HSE06 on r2SCAN geometries gives C2/m β-Ga₂O₃ with 8.33% Sc-for-Ga substitution (3.2×10²¹ dopants per cm³) (ordered array of neutral impurities, 6 nearest-neighbor O, pure host's r2SCAN lattice, spin-orbit coupling neglected) (remark: not checked against measurements) an average energy above the valence band maximum of the Sc d level in the conduction band of 7.40 eV, an energy above the valence band edge of the bottom of the conduction-band Sc d level of 7.11 eV, an upper edge of the Sc d level in the conduction band relative to the VBM of 7.86 eV, an occupancy of the Sc d level in the conduction band of 0.0 % and a weight on the Sc site of the Sc d level in the CB of 73 %.